When tetragonal Cs2TaAt6 (I4/mmm) is calculated with r2SCAN+rVV10, the electron band mass is 1.40 m₀.
We ran r2SCAN+rVV10 on monoclinic Cs2Ag2BaCl6 (C2/m) and found that its electron band mass is 0.49 m₀.
We ran r2SCAN+U on RbMnCrF6 (P312) and found that its electron band mass is 16.00 m₀.
We ran r2SCAN+rVV10 on trigonal CsBiMgBr6 (P312) and found that its electron band mass is 1.60 m₀.
When monoclinic Nd3S2Cl5 (P21/c) is calculated with r2SCAN+rVV10, the electron band mass is 2.80 m₀.
We ran r2SCAN+U on Ni3OF5 (Amm2) and found that its electron band mass is 24.00 m₀.
When orthorhombic Ag2GeTe3 (Cmc21) is calculated with r2SCAN+rVV10, the electron band mass is 0.11 m₀.
When CuMn5Br12 (C2/m) is calculated with r2SCAN+U+rVV10, the electron band mass is 39.00 m₀.
We ran r2SCAN+rVV10 on C26H28N6O4S2 (P-1) and found that its electron band mass is 11.00 m₀.
We ran r2SCAN+U on rhombohedral TiVF6 (R-3) and found that its electron band mass is 7.40 m₀.
When ScHfTaO6 (P42nm) is calculated with r²SCAN, the electron band mass is 1.80 m₀.
When triclinic Gd2Ge2O7 (P1) is calculated with r²SCAN, the electron band mass is 2.90 m₀.
We ran r2SCAN+rVV10 on C6H5BKN3 (P-1) and found that its electron band mass is 11.00 m₀.
When triclinic Ba10MgMn6O24F2 (P1) is calculated with r2SCAN+U, the electron band mass is 18.00 m₀.
When monoclinic AsSeBr (P21/m) is calculated with r2SCAN+rVV10, the electron band mass is 0.43 m₀.
We ran r²SCAN on orthorhombic Y(SeO3)Cl (Pnma) and found that its electron band mass is 3.90 m₀.
We ran r²SCAN on monoclinic Sc2(SeO3)2(SeO4) (P21/c) and found that its electron band mass is 5.10 m₀.
We ran r2SCAN+rVV10 on orthorhombic K2HfTeSe2 (Cmcm) and found that its electron band mass is 0.57 m₀.
We ran r2SCAN+U on CaNiPdO4 (Imma) and found that its electron band mass is 1.70 m₀.
When triclinic LaSe2Br2 (P-1) is calculated with r2SCAN+rVV10, the electron band mass is 0.55 m₀.
When Fr2Cu3SnF12 (R-3m) is calculated with r²SCAN, the electron band mass is 3.70 m₀.
We ran r2SCAN+rVV10 on triclinic C28H26Cl6N4Pt (P-1) and found that its electron band mass is 29.00 m₀.
We ran r²SCAN on betaII-Li2ZnSiO4 and found that its electron band mass is 0.46 m₀.
When monoclinic CaGe(PO4)2 (C2/c) is calculated with r²SCAN, the electron band mass is 0.73 m₀.
When perovskite LaTmO3 is calculated with r²SCAN, the electron band mass is 3.00 m₀.
We ran r²SCAN on orthorhombic KNbWO6 (Ima2) and found that its electron band mass is 4.70 m₀.
We ran HSE06 + spin-orbit coupling on orthorhombic ZnGaSnSb3 (Imm2) and found that its electron band mass is 0.05 m₀.
We ran r²SCAN on Rb2Ga2O(BO3)2 (P21/c) and found that its electron band mass is 0.49 m₀.
When tetragonal Na2BeGeTe4 (I-4) is calculated with r2SCAN+rVV10, the electron band mass is 0.95 m₀.
When monoclinic C15H18ClF2NO (C2) is calculated with r2SCAN+rVV10, the electron band mass is 4.20 m₀.
When orthorhombic YBO3 (Cmcm) is calculated with r²SCAN, the electron band mass is 2.10 m₀.
When trigonal InGaUCl6 (P-31c) is calculated with r2SCAN+U, the electron band mass is 36.00 m₀.